Calculated properties

formula, symmetry, system, method, remark, result
Al₇BN₈, Cm, "point defect Hf_B, alloy with ordered site occupancies", DD-RSH-CAM, a lower state may be missing; the carriers may be the host's own; a charge may not be stable; a further charge may be stable; this method missed its lab check, lowest stable net charge -1 e
the reaction CH2CC* → CH2* + C2* on Al-terminated NiAl(100), -, -, rev-vdW-DF2, this method missed its lab check, Ea from the adsorbed reactant 1.70 eV
4H-silicon carbide, -, "C monovacancy next to vanadium on the Si site, 4H polytype, charge +1, spin 1, on the hexagonal site of C and the hexagonal site of Si, about C3v symmetry, nucleus: C with 4 Si at 1.86 to 1.91 Å, 3.48 Å from the atom with the most spin, mean of 6 alike", r2SCAN on HSE06 geometries, in a test radical the isotropic part was over 25% off the all-electron value, ¹³C isotropic hyperfine parameter a_iso 4.59 MHz; b(¹³C) (where A∥ = a + 2b) 1.54 MHz
"amorphous mixed oxide of indium, gallium and zinc in the atomic proportions 5:1:3", -, "In atom (neighbours O at 2.05, 2.11, 2.15 and 2.18 Å; H at 1.77 Å; nearest metal Zn at 3.18 Å; 1.77 Å from the defect) at interstitial H (charge -1; as H on metal; nearest metals In at 1.8 Å, In at 2.0 Å, Zn at 2.5 Å, Zn at 2.7 Å and In at 2.9 Å)", LAK on r2SCAN geometries, "such values missed their lab check, which had only other elements; a learned potential made the glass; usually not the lowest form at this charge; the sign means little, as η is near 1", ¹¹⁵In quadrupole coupling C_Q (eQV_zz/h) -351 MHz; EFG asymmetry parameter η 0.90
bare Cu(111), -, "Cl atom (bonded to 3 Cu of the surface) of the adsorbed product of the step WCl5 → WCl4* + Cl*, coverage 1.14 per nm²", RPBE ΔSCF on r2SCAN+rVV10 geometries, "its lab check passed, but had no case like this; may be in another magnetic state; the product may have lower forms", "binding energy of the Cl 2p3/2 photoemission line (zero at the Fermi level, calibrated using one measured line) 198.19 eV"
"amorphous mixed oxide of indium, gallium and zinc in the atomic proportions 4:1:1", -, "Ga atom (bonded to 4 O; 2.99 Å from the defect) at an O vacancy holding two H (charge +2; as one H on metal and a hydroxyl; the missing O was bonded to 4 In; nearest metals In at 2.1 Å, In at 2.3 Å, In at 2.5 Å, In at 2.6 Å and Ga at 3.3 Å)", HSE06 on r2SCAN geometries, such values missed their lab check; a learned potential made the glass, ⁷¹Ga quadrupolar coupling constant C_Q 12.2 MHz
the gas-phase dissociative ionization e⁻ + ScEt2(NH2) → ScEt(NH2)⁺ (rearranged) + C2H5 + 2 e⁻, -, -, CCSD(T)//ωB97X-D3(BJ), not checked against measurements, thermodynamic threshold (T = 0 K) 8.52 eV
pristine (100) face of TiN, -, "ordered monolayer of the phosphonic acid C7H9O3P (R-PO(OH)2 → RPO3H* + ½ H2, R = benzyl), 2-molecule cell, 3.2 molecules/nm²", optB88-vdW on rev-vdW-DF2 geometries, not checked against measurements; noisy by about 0.05 eV, φ (uncoated substrate) 3.19 eV